Simulation summary

Task: estimate the GGA-PBEsol result for TaWC (P3m1).
Answer: lattice constant a 3.073 Å and lattice parameter c 4.739 Å

Task: estimate the GGA-PBE result for a 2D form of TiMoTe₄.
Answer: lattice constant a 3.604 Å, length of lattice vector b 6.325 Å, mean distance to the closest neighbouring atom 2.756 Å, thickness between the outermost atoms 3.623 Å and average nearest-neighbor distance around Te (CN = 3) 2.769 Å

Task: estimate the PBE+D3(BJ) result for selenium substituting for sulfur (Se_S) (next to 3 Re) in hexagonal SnReS₄ (P-6m2) (1 in 16).
Answer: lattice constant a 3.423 Å, lattice parameter c 11.70 Å, average bond length at the dopant site (3 nearest neighbors) 2.578 Å and relative variation of the volume per atom 0.813 %

Task: estimate the GGA-PBEsol result for antimony substituting for tellurium (Sb_Te) in sphalerite ZnTe (1 in 16).
Answer: lattice constant a 6.050 Å, average bond length at the dopant site (4 nearest neighbors) 2.558 Å and relative variation of the volume per atom -0.329 %

Q: What does GGA-PBEsol give for trigonal Sn₂GePb (P3m1)?
A: The lattice constant a is 4.502 Å, the lattice parameter c is 7.522 Å, the crystal density is 6.506 g/cm³, the mean distance to the closest neighbouring atom is 2.754 Å and the separation of the closest pair of atoms is 2.719 Å.

Q: What does GGA-PBEsol give for tellurium substituting for antimony (Te_Sb) in trigonal Ga₃PAsSb (P3m1) (1 in 4)?
A: The lattice constant a is 4.080 Å, the lattice parameter c is 9.976 Å, the average bond length at the dopant site (4 nearest neighbors) is 2.690 Å and the relative variation of the volume per atom is 1.199 %.

Task: estimate the GGA-PBE result for H substituting for O (next to 4 Mg and 2 Zn) in Mg4ZnO5 (C2/m) (1 in 15).
Answer: lattice constant a 10.12 Å, length of lattice vector b 3.019 Å, lattice parameter c 7.490 Å, average bond length at the dopant site (6 nearest neighbors) 2.230 Å and relative variation of the volume per atom 1.917 %

Q: What does GGA-PBEsol give for rhombohedral AlBSb₂ (R3m)?
A: The lattice constant a is 4.001 Å and the lattice parameter c is 20.30 Å.

Task: estimate the GGA-PBEsol result for HgZn2SeTe2 (Cm) (under +4.5% of biaxial strain in the (10-10) plane (on the ordered crystal's own axes)).
Answer: lattice constant a 7.183 Å, length of lattice vector b 4.501 Å and lattice parameter c 10.98 Å

Task: estimate the r2SCAN meta-GGA result for nitrogen substituting for oxygen (N_O) (site 5 of 5) in tetragonal Ba₄Zr₂HfTiO₁₂ (I4mm) (8.33% N).
Answer: lattice constant a 8.261 Å, lattice parameter c 8.496 Å, average bond length at the dopant site (2 nearest neighbors) 2.163 Å and relative variation of the volume per atom 1.823 %

Task: estimate the DFT-LDA result for trigonal In₂AlSb₃ (P3m1).
Answer: lattice constant a 4.479 Å and lattice parameter c 10.94 Å

Q: What does DFT-LDA give for cobalt substituting for nickel (Co_Ni) (7-fold site) in triclinic Fe₃Ni₃Se₈ (P-1) (1 in 6)?
A: The lattice constant a is 3.512 Å, the length of lattice vector b is 6.021 Å, the lattice parameter c is 10.62 Å, the average bond length at the dopant site (7 nearest neighbors) is 2.401 Å and the relative variation of the volume per atom is -0.353 %.

Task: estimate the GGA-PBE result for TaMn (Cmmm).
Answer: lattice constant a 3.180 Å, length of lattice vector b 4.586 Å, lattice parameter c 4.035 Å, crystal density 13.31 g/cm³, mean distance to the closest neighbouring atom 2.569 Å and separation of the closest pair of atoms 2.569 Å

Q: What does GGA-PBEsol give for antimony substituting for tellurium (Sb_Te) in trigonal MgZn₃S₃Te (P3m1) (1 in 4)?
A: The lattice constant a is 3.941 Å, the lattice parameter c is 13.10 Å, the average bond length at the dopant site (4 nearest neighbors) is 2.539 Å and the relative variation of the volume per atom is -0.504 %.

Q: What does r2SCAN meta-GGA give for trigonal MgLaGa (P31m)?
A: The lattice constant a is 7.581 Å and the lattice parameter c is 4.633 Å.

Task: estimate the DFT-LDA result for CsPbBr3 (I4/mcm).
Answer: lattice constant a 7.931 Å and lattice parameter c 11.76 Å